First-principles data

Gd₂GaSbO₇ (Imma, #74), Mössbauer signal from 155Gd nuclei
functional: r2SCAN
mean isomer shift against a source in SmPd3: 0.56 mm/s

Ba₂Pt₄Sn₃Bi (P4̄m2, #115)
functional: r2SCAN
states at the Fermi level per eV per atom of its element (Ba 5d): 0.53
states at the Fermi level per eV per atom of its element (Pt 5d): 0.31
states at the Fermi level per eV per atom of its element (Sn 5s): 0.064
states at the Fermi level per eV per atom of its element (Sn 5p): 0.65
states at the Fermi level per eV per atom of its element (Bi 6s): 0.039
states at the Fermi level per eV per atom of its element (Bi 6p): 0.35

Sc₂ZrZn₃ (P4/mmm, #123)
functional: r2SCAN
mean Bader charge (Sc): 1.44 e
mean Bader charge (Zr): 1.09 e
mean Bader charge (Zn): -1.32 e

Tl₂UOF₅ (I4mm, #107)
functional: r²SCAN+rVV10
nearest neighbours (U–O): 1.88 Å
nearest neighbours (U–F): 2.12 Å
nearest neighbours (Tl–F): 3.04 Å

TiP3O9 (Cc)
functional: r²SCAN+U
electron mass (at 11° from the normal to the bc plane): 7.3 m_e
electron mass (at 11° from c): 18 m_e
electron mass (along b): 41 m_e

Zr4RhSi (I422)
functional: r2SCAN
states at the Fermi level per eV per atom of its element (Zr 4d): 0.84
states at the Fermi level per eV per atom of its element (Rh 4d): 0.42
states at the Fermi level per eV per atom of its element (Si 3p): 0.16

Zr₄CoNi₃ (Pmm2, #25)
functional: r2SCAN
elastic constant (C11): 189 GPa
elastic constant (C12): 118 GPa
elastic constant (C13): 100 GPa
elastic constant (C22): 203 GPa
elastic constant (C23): 129 GPa
elastic constant (C33): 206 GPa

Cu3PdBr8 (C2/m)
functional: r²SCAN+rVV10
distance to the next valence band of its spin: 0.03 eV

Gd₅O₄(TeO₃)₂I₃ (C2/m, #12)
functional: r²SCAN shifted to the HSE06 gap
refractive index at 589 nm (perpendicular to the ab plane): 2.19
refractive index at 589 nm (along b): 2.25
refractive index at 589 nm (along a): 2.28

TaCo (P63/mmc)
functional: r2SCAN
reflectance (450 nm): 54 %
reflectance (550 nm): 57 %
reflectance (633 nm): 59 %
reflectance (650 nm): 59 %

alpha-Rb₂Te
functional: r²SCAN+rVV10
hole mass (along b): 3.3 m_e
hole mass (along a): 5.4 m_e
hole mass (along c): 7.3 m_e

C₂H₂F₃KO₄S (P2₁/c, #14)
functional: r²SCAN+rVV10
energy above hull: 221 meV/atom
cohesive energy: 4.38 eV/atom
density: 2.11 g/cm³